Within r2SCAN meta-GGA, VPd5Te in #123 is found to have a maximum local moment m_max of 1.91 μ_B, a magnetization of 0.00 T, a magnitude of the spin polarisation P at the Fermi energy of 0.00 % and a ferromagnetic stabilization energy relative to the lowest competing magnetic order of -32 meV per magnetic atom.